DFT results

LAK on r2SCAN geometries run on amorphous InGaZnO4 (cooled at 3 K/ps), Zn atom (bonded to 4 O at 1.94 to 2.01 Å), defect-free, quenched sample 4 (remark: such values missed their lab check; a learned potential made the glass) finished: quadrupole coupling C_Q of ⁶⁷Zn = 18.0 MHz